DFT results

Crystal & Symmetry & System & Theory & Remark & Result & experiment \\
\hline
CoNi$_4$Si$_{10}$ & Immm & uniaxial strain ∥ [001]: +1% & PW91 & - & density of states within about 0.4 eV of the Fermi energy 0.243 states/eV per atom; E$_{strain}$ 0.667 meV/atom; uniaxial stress (tension positive) 1.583 GPa & - \\
ZrTa$_2$C$_3$ & C2/m & - & DFT-PBE & - & density of states within about 0.4 eV of the Fermi energy 0.283 states/eV per atom & - \\
NbMo$_3$Se$_2$Te$_6$ & Imm2 & - & r2SCAN+rVV10 & doubtful & density of states within about 0.4 eV of the Fermi energy 0.301 states/eV per atom & - \\
MnNiS2 & P4/mmm & - & DFT (LDA) & - & density of states within about 0.4 eV of the Fermi energy 0.721 states/eV per atom; near-E$_F$ spin polarization -16.76 %; max. atomic spin moment m$_s$ 3.131 μB; relative energy E$_{rel}$ (reference: R$\bar{3}$m ordering) -13.14 meV/atom & - \\
MnTe & Fm-3m & spins ferromagnetic & DFT-PBEsol & - & density of states within about 0.4 eV of the Fermi energy 0.756 states/eV per atom; near-E$_F$ spin polarization -36.94 %; max. atomic spin moment m$_s$ 3.939 μB & MnTe (NiAs type, P63/mmc): ordered moment 5 μB (for Mn) \\
TaMo$_3$S$_8$ & P$\bar{6}$m2 & +4.5% biaxial strain parallel to (0001) & GFN1-xTB (tight binding) & doubtful: it relaxed to a cell whose proportions differ from the given one's by over 8% & density of states within about 0.4 eV of the Fermi energy 0.253 states/eV per atom; E$_{strain}$ 39.59 meV/atom; average in-plane normal stress (+ tensile, − compressive) 7.382 GPa & - \\
CSi$_5$ & P$\bar{6}$m2 & (0001) plane strained biaxially by +1%, remaining dimensions unchanged & DFT (LDA) & - & density of states within about 0.4 eV of the Fermi energy 0.125 states/eV per atom & - \\
V$_4$AlC$_3$ MAX phase & - & +1.5% biaxial strain parallel to (0001) & WC & - & density of states within about 0.4 eV of the Fermi energy 0.449 states/eV per atom & - \\
Ta2Nb2VMoN6 & P-6 & +3% uniaxial strain along [0001] & DFT-r2SCAN & doubtful & density of states within about 0.4 eV of the Fermi energy 0.353 states/eV per atom & - \\
skutterudite LaFe$_4$As$_{12}$ & - & - & optB86b-vdW & doubtful & density of states within about 0.4 eV of the Fermi energy 0.339 states/eV per atom; near-E$_F$ spin polarization -33.27 % & - \\
TaWMo$_2$S$_8$ & Pmm2 & uniaxial strain ∥ [100]: +3.6% & DFT-PBE & - & density of states within about 0.4 eV of the Fermi energy 0.215 states/eV per atom & - \\
Sn$_3$Si$_3$C$_2$Ge$_4$ & Pmm2 & (100) plane strained biaxially by +2%, remaining dimensions unchanged & DFT-r2SCAN & - & density of states within about 0.4 eV of the Fermi energy 0.132 states/eV per atom; E$_{strain}$ 9.702 meV/atom; average in-plane normal stress (+ tensile, − compressive) 3.784 GPa & - \\
TaW₂ReS₈ & P2/m, no. 10 & - & DFT-r2SCAN & - & density of states within about 0.4 eV of the Fermi energy 0.493 states/eV per atom & - \\
Chevrel-type LuMo$_6$S$_8$ & - & (0001) plane strained biaxially by +2.4%, remaining dimensions unchanged & DFT-PBEsol & doubtful & density of states within about 0.4 eV of the Fermi energy 0.282 states/eV per atom & - \\
SnSi$_2$ & P3m1 & at the lattice parameters of GeSi$_2$ & DFT-r2SCAN & - & density of states within about 0.4 eV of the Fermi energy 0.082 states/eV per atom & - \\
TiRuCN & Cm & - & DFT-PBE & - & density of states within about 0.4 eV of the Fermi energy 0.359 states/eV per atom & - \\
HfTi$_2$Nb$_3$N$_6$ & C2/m & uniaxial strain ∥ [001]: -1% & DFT-PBE & - & density of states within about 0.4 eV of the Fermi energy 0.415 states/eV per atom & - \\
MgZr$_{11}$Si$_8$ & P4/m & at the lattice parameters of MgTi$_{11}$Si$_8$ & optB88-vdW & - & density of states within about 0.4 eV of the Fermi energy 0.501 states/eV per atom & - \\
TaNbW$_2$As$_8$ & Cm & (100) plane strained biaxially by -3%, remaining dimensions unchanged & DFT-PBEsol & - & density of states within about 0.4 eV of the Fermi energy 0.305 states/eV per atom; E$_{strain}$ 39.10 meV/atom; average in-plane normal stress (+ tensile, − compressive) -12.96 GPa & - \\
CrN & I4/mmm & external pressure of 10 GPa & DFT-PBEsol & doubtful & density of states within about 0.4 eV of the Fermi energy 0.659 states/eV per atom & - \\
Mo$_3$P & I$\bar{4}$2m & uniaxial strain ∥ [100]: +0.8% & DFT-PBEsol & - & density of states within about 0.4 eV of the Fermi energy 0.688 states/eV per atom; E$_{strain}$ 0.743 meV/atom; uniaxial stress (tension positive) 2.038 GPa & - \\
Zr$_2$Ru$_2$AsP & P$\bar{6}$ & - & r2SCAN+rVV10 & - & density of states within about 0.4 eV of the Fermi energy 0.449 states/eV per atom & - \\
ZnC$_2$S$_4$ & P2$_1$/c & uniaxial strain ∥ [001]: -1% & rev-vdW-DF2 & - & density of states within about 0.4 eV of the Fermi energy 0.270 states/eV per atom; E$_{strain}$ 0.229 meV/atom; uniaxial stress (tension positive) -0.263 GPa & - \\
WMo₂ReS₈ & P6̄m2, no. 187 & - & optB88-vdW & - & density of states within about 0.4 eV of the Fermi energy 0.275 states/eV per atom & - \\